Calculated properties

* GaBNP (P3m1, trigonal), +3% biaxial strain in the (0001) plane: DFT-PBEsol single-crystal elastic constant C33 397.6 GPa, single-crystal elastic constant C44 82.24 GPa, E_strained − E_unstrained 25.25 meV atom⁻¹, mean in-plane normal stress in the tension-positive convention 11.04 GPa, ν_VRH 0.177, longitudinal acoustic velocity (polycrystalline average) 8.147 km/s
* cristobalite-like boron phosphate, +1% biaxial strain in the (100) plane: PBEsol+D3 (remark: doubtful) hole effective mass (harmonic mean over directions) 3.863 m_e